First-principles data

Compound	Symmetry	Functional	Re εr at 633 nm wavelength	Imaginary part of the dielectric function at 633 nm
Pt2RhY3	Cmmm	DFT (r2SCAN)	-4.7	9.9
TaNbMnRu	P4mm	DFT (r2SCAN)	13	27